optB88-vdW//rev-vdW-DF2 predicts that the reaction MoOF2* → MoOF* + F* on Mo(111) (remark: this method puts whole depositions too far uphill) has a reaction energy (each species adsorbed separately) of 0.07 eV.
RPBE//rev-vdW-DF2 predicts that the reaction Ru(EtCp)2* + H* → Ru(EtCp)* + EtCpH* on Ru(0001) (EtCpH: 1-ethylcyclopentadiene) (remark: this method puts whole depositions too far uphill) has a reaction energy (each species adsorbed separately) of -0.93 eV.
rev-vdW-DF2 predicts that SiOC(CH3)(CHC(CH3)(O))(a) fragmentation to acac(a) + Si(a) on (211)-oriented rhodium (acac: acetylacetonate) (remark: not checked against measurements) has a reaction energy (each species adsorbed separately) of 0.32 eV.
HSE06-D3(BJ)//r2SCAN+rVV10 gives the reaction O-H* + Hf(NEtMe)4 → O-Hf(NEtMe)3* + HNEtMe (Hf(NEtMe)4 = tetrakis(ethylmethylamido)hafnium) at a full inhibitor layer of acetic acid (bound by AcOH + OH* → C2H3O2* + H2O; 3.4 per nm²), less one molecule per cell, on amorphous SiO2 with 4.1 OH per nm² (1.45 nm² cell) (remark: not checked against measurements; one patch of a glass that a learned potential made; the slab has a lower form) a reaction energy (from the separated reactants to the adsorbed products) of -2.05 eV.
optB88-vdW//r2SCAN+rVV10 gives the reaction Ru(dmbd)(CO)3 → Ru(dmbd)(CO)2* + CO* (Ru(dmbd)(CO)3 = tricarbonyl(2,3-dimethylbutadiene)ruthenium) at a full inhibitor layer of acetylacetone (enol) (bound by Hacac → C5H7O2* + ½ H2; 2.7 per nm²), less one molecule per cell, on clean (111) surface of copper (lateral cell area: 1.48 nm²) (remark: not checked against measurements; the inhibitors move aside, over an unknown barrier) a reaction energy (from the separated reactants to the adsorbed products) of -1.07 eV.